DFT results

a-In–Ga–Zn–O with cation ratio In:Ga:Zn = 1:3:6, O atom (bonded to 1 In, 1 Ga and 1 Zn at 1.82 to 2.08 Å), defect-free, quenched sample 7; LAK on r²SCAN geometries (remark: such values missed their lab check; a learned potential made the glass); C_Q (e²qQ/h) of ¹⁷O: 4.60 MHz
amorphous InZnO_x (In/Zn = 2/1), Zn atom (bonded to 5 O; 3.79 Å from the defect) at an O vacancy holding one H (charge +1; as H on metal; the missing O was bonded to 3 In and 1 Zn; nearest metals In at 2.0 Å, Zn at 2.2 Å, In at 2.2 Å, In at 2.7 Å and Zn at 3.3 Å); LAK on r²SCAN geometries (remark: such values missed their lab check; a learned potential made the glass); C_Q(⁶⁷Zn): 20.3 MHz
surface reaction Ir(cyclo[C(CH2)CHCHCHCH])(cod)(ads) → Ir(cod)(ads) + cyclo[C(CH2)CHCHCHCH](ads) on Ir(100), cod: 1,5-cyclooctadiene; rev-vdW-DF2 (remark: this method missed its lab check; an adsorbate's ring lies on the surface, and has nearly left its metal); forward activation barrier from the adsorbed reactant: 0.52 eV
one adsorbed B atom on an Pt(111) substrate; RPBE (remark: the same calculation in r2SCAN+rVV10 missed its lab check on barriers); Ed (hopping, easiest direction): 0.495 eV
amorphous InZnO_x (In/Zn = 1/1), Zn atom (bonded to 4 O; 3.56 Å from the defect) at interstitial H (charge -1; as H on metal; nearest metals In at 1.8 Å, In at 1.9 Å, Zn at 2.9 Å, Zn at 3.0 Å and Zn at 3.2 Å); DFT (r2SCAN) (remark: not checked against measurements; a learned potential made the glass; usually not the lowest form at this charge; without the cell's charged background, about 0.2 eV higher per unit of positive charge; with the core hole its sign may differ); initial-state Zn 1s binding energy relative to the average for zinc in the defect-free film: -0.07 eV; initial-state contribution to the Zn 1s binding energy shift, referenced to the same atom with no defect present: -0.27 eV
shorted metal-ferroelectric-metal structure of Pca2_1 Hf0.5Zr0.5O2(001) with Au(110) as top and bottom electrodes, 8 cation planes thick, ordered alloy, fcc Au strained to fit the film, abrupt single-domain model, polarization counted from cubic fluorite; r²SCAN+rVV10 (remark: not checked against measurements; the electrode is strained by up to 6.0%; an electrode reconstructed); normalized out-of-plane polarization P/P_bulk in the middle of the film: 102 %
(Mg, Ta) co-doped layered hexagonal GaN with 16.7% Mg and 8.33% Ta on the cation sites, layers held flat, stress-free, one quasi-random Ga36Mg8Ta4N48 cell; DFT (PBEsol) (remark: the same calculation in HSE06 missed its lab check); calculated band-gap energy (counting any defect levels): 1.29 eV
hafnon (HfSiO4), Si_{Hf}-Y_{Hf} complex, charge 0, spin 1/2, about Cs symmetry, nucleus: O with 1 Si at 1.61 Å and 2 Hf at 2.12 to 2.27 Å, 2.7 Å from the atom with the most spin, mean of 2 alike; DD-PBE0 on HSE06 geometries (remark: a lower, rearranged state exists); a_iso(¹⁷O): -1.50 MHz; anisotropic ¹⁷O hyperfine coupling constant b (A∥ = a + 2b): -4.92 MHz; net unpaired spin inside the atomic Voronoi polyhedron: 0.025 electrons
amorphous In-Ga oxide (In:Ga = 1:2), Ga atom (bonded to 4 O; to 5 O without the defect; 2.89 Å from the defect) at an O vacancy holding one H (charge +1; as H on metal; the missing O was bonded to 3 Ga; nearest metals Ga at 1.6 Å, Ga at 2.8 Å, Ga at 2.9 Å, In at 3.1 Å and Ga at 3.5 Å); HSE06 on r²SCAN geometries (remark: such values missed their lab check; a learned potential made the glass; the sign means little, as η is near 1); ⁷¹Ga NMR quadrupolar coupling parameter C_Q: -27.1 MHz
bare β-Ga2O3(010), C atom (in C4H12N2Si; bonded to 3 H and N; C-N 1.50 Å) of reacted SiH(NMe2)3 (split into C4H12N2Si (on Ga and O), H (on Ga) and C2H6N (on Ga)), coverage 0.73 per nm²; r²SCAN on r²SCAN+rVV10 geometries (remark: the surface is metastable, as it has a lower form; other products may be lower); net Bader charge of the carbon atom in the ground state: 0.30 e; Bader charge on C in the core-hole state, including the charge of the hole: -0.82 e; Bader electrons gained by the adsorbate upon core-hole creation (overestimates the charge transfer): 0.16
Cu-Al compound Cu3Al [Pmmn, No. 59], freestanding 0.64-nm-thick (010)-oriented thin film, with the a axis shorter than b, 5 atomic layers, both faces Al/Cu-terminated; RPBE on rescaled r²SCAN geometries; density of states at the Fermi level: 0.483 states/(eV atom)
bixbyite Sc2O3, Mn_{Sc}, on the 8a site with 6 O neighbours at a mean 2.12 Å, with the pure elements as reservoirs; r²SCAN with HSE06 band edges (remark: not checked against measurements); formation energy for EF in the middle of the band gap: 4.69 eV; thermodynamically stable charge state at EF = E_VBM + Eg/2: 0.00 e
pristine (111) facet of Al, ordered monolayer of the sulfonic acid C6H6O3S (R-SO3H → RSO3* + ½ H2, R = phenyl); r²SCAN+rVV10 on rev-vdW-DF2 geometries (remark: not checked against measurements; a thicker slab binds a little more weakly; a small difference, which magnifies errors); grafting energy per additional molecule between grafting densities of 3.63 and 4.15 nm⁻² (negative = favourable): -2.5 eV; grafting energy per additional molecule between grafting densities of 4.15 and 4.84 nm⁻² (negative = favourable): -2.5 eV
amorphous GaZnO_x (Ga/Zn = 5/1), Ga atom (bonded to 4 O at 1.81 to 1.86 Å), defect-free, quenched sample 7; LAK on r²SCAN geometries (remark: such values missed their lab check; a learned potential made the glass); ⁷¹Ga NMR quadrupolar coupling parameter C_Q: 8.9 MHz
elementary step cyclo[C(CH2CH3)(SiI)CHCHCHCH]* → cyclo[C(CH2CH3)(Si)CHCHCHCH]* + I* on NiSi(010) with mixed Ni/Si termination (lattice setting b < a < c); harmonic transition-state theory on RPBE//rev-vdW-DF2 (remark: the saddle has no imaginary mode on a rigid slab); log10 k_fwd (s⁻¹) at 200 °C: 12.1; log10 k_fwd (s⁻¹) at 300 °C: 12.1; log10 k_fwd (s⁻¹) at 400 °C: 12.1; log10 of the reverse rate constant in s⁻¹ at 300 °C, per site at unit coverages: 11.4
amorphous Al2O3 on amorphous SiO2, O atom (bonded to 1 Si at 1.69 Å and 2 Al at 1.85 to 1.94 Å; 4.7 Å from the defect's centre; 0.8 Å into the amorphous Al2O3 from the interface) at an O vacancy (charge +1; spin moment 1 μB; 2.6 Å into the amorphous Al2O3 from the interface) in a stack; r²SCAN ΔSCF on HSE06 geometries (remark: atoms' shifts narrowly missed their lab check; one small model of the interface; the mean of any spin-split line); O 1s CLS vs. the same atom with the defect absent: 2.26 eV